| Compound | Symmetry | Theory | Remark | Result |
|---|---|---|---|---|
| triclinic CdC7H2O6·3H2O | P1, #1 | r²SCAN | signs depend on the cell's orientation | SHG coefficient d31 0.12 pm/V; SHG coefficient d16 -0.07 pm/V; SHG coefficient d14 -0.05 pm/V; SHG coefficient d12 -0.05 pm/V |
| RhSeF | P3m1 | r²SCAN | signs depend on the cell's orientation | SHG coefficient d22 75.9 pm/V; SHG coefficient d31 40.1 pm/V; SHG coefficient d33 -12.5 pm/V |
| orthorhombic Ba2AlSbSe5 | Cmc21, #36 | r²SCAN | signs depend on the cell's orientation | SHG coefficient d31 9.23 pm/V; SHG coefficient d32 7.43 pm/V; SHG coefficient d33 7.16 pm/V |
| orthorhombic aluminum tantalate (AlTaO4) | Pnc2, #30 | r²SCAN | signs depend on the cell's orientation | SHG coefficient d33 -2.51 pm/V; SHG coefficient d32 1.64 pm/V; SHG coefficient d31 -0.34 pm/V |
| rhombohedral CdAlSbTe | R3m, #160 | r²SCAN | signs depend on the cell's orientation | SHG coefficient d33 86.7 pm/V; SHG coefficient d22 -52.0 pm/V; SHG coefficient d31 -40.5 pm/V |
| hexagonal Sm3CuSnS7 | P63, #173 | r²SCAN | signs depend on the cell's orientation | SHG coefficient d33 -5.78 pm/V; SHG coefficient d31 -2.19 pm/V |
| Y3GaO6 | Cmc21 | r²SCAN | signs depend on the cell's orientation | SHG coefficient d33 -1.66 pm/V; SHG coefficient d31 1.03 pm/V; SHG coefficient d32 0.84 pm/V |
| cubic AgSc5S8 | F-43m, #216 | r²SCAN | signs depend on the cell's orientation | SHG coefficient d14 15.1 pm/V |